At the r²SCAN with spin–orbit coupling level, n-type carriers in Cl6 K2 Sn1 (space group P21/c) shows a Seebeck coefficient at 600 K and a carrier concentration of 1e+21 cm⁻³ of -44 uV/K.